tetragonal Ca$_{4}$CsP$_{2}$As (P4/mmm, No. 123) / LDA (remark: without LO-TO splitting) / top optical phonon: 291 cm⁻¹
monoclinic V$_{2}$Mg$_{2}$O$_{7}$ (C2/m, No. 12), under biaxial strain of -1% in the (100) plane / r2SCAN / lattice constant a: 6.451 Å / lattice constant b: 8.524 Å / lattice constant c: 4.891 Å / density: 3.318 g/cm³ / mean distance to the nearest neighbour: 1.769 Å / shortest distance from Mg to its first shell of neighbours: 2.051 Å [experiment: unstrained V2Mg2O7 (triclinic, P-1): density = 3.26 g/cm³ (calculated from unit cell, X-ray)]
triclinic Zn$_{2}$Ag$_{4}$Si$_{2}$Se$_{3}$S$_{5}$ (P1, No. 1) / PET-OMat-S+D3(BJ) (machine-learned potential) / volume: 22 Å³ per atom
monoclinic Hg$_{2}$Cu$_{4}$SiGeS$_{8}$ (Pm, No. 6) / vdW-DF3-opt2 (remark: doubtful: the gap is so narrow that the bands may be inverted) / hole mass (harmonic mean over directions): 0.227 m_e
orthorhombic IrCoRu$_{2}$Mo$_{2}$Si$_{6}$ (Fmm2, No. 42) / PBEsol / density of states within about 0.4 eV of the Fermi level: 0.452 states/eV per atom / shear modulus (Hill average): 40.55 GPa / Young's modulus (Hill average): 114.2 GPa / highest zone-centre vibration of the computed cell: 377.8 cm⁻¹ / energy of mixing from MoRuCoSi3 and MoRuIrSi3 in the Pmm2 structure: -0.014 meV/atom / Poisson's ratio (Hill average): 0.408
cubic GaCu$_{4}$Sc (F$\bar{4}$3m, No. 216) / r2SCAN / lowest optical phonon at the zone centre (negative if imaginary): 87.24 cm⁻¹
cubic HfRbCsCl$_{6}$ (F$\bar{4}$3m, No. 216) / AM05 (remark: doubtful: it includes the strain energy of another functional's geometry) / energy of formation: -2.0 eV per atom
hexagonal Zn$_{3}$Pd$_{2}$Sc (P6/mmm, No. 191) / PET-MAD-S 1.6 (machine-learned potential) / volume: 16 Å³ per atom